crystal & space group & system & theory & result \\
\hline
Li2InTe2 & P-3m1 & - & DFT (r2SCAN) & net magnetization 0.00 μB per atom \\
WRu2Os & Pmmn & - & DFT (r2SCAN) & shear modulus 189 GPa; Young modulus 482 GPa \\
Zr2IrAu3 & Amm2 & (001) slab & DFT (r2SCAN) & surface energy γ 1.75 J/m^2 \\
Zr4W3Mo3Re2 & R-3m & (10-11) surface & DFT (r2SCAN) & surface energy γ 2.98 J/m^2 \\
Pd5Sn & Cmmm & - & DFT (r2SCAN) & crystal density 11.53 g/cm^3; formation energy with respect to competing phases 6 meV atom⁻¹; cohesive energy 4.31 eV atom⁻¹; density of states at the Fermi energy 0.48 per eV per atom \\
Sr4CuTa3O12 & P21/c & - & hybrid DFT (HSE06) & computed SOC-corrected band gap 1.31 eV \\
GaTi17O36 & Cmmm & - & DFT (r2SCAN) & ΔHf -3.22 eV atom⁻¹ \\
Ag2TeO3 & P21/c & (100) slab & DFT (r2SCAN) & ionization potential 5.15 eV \\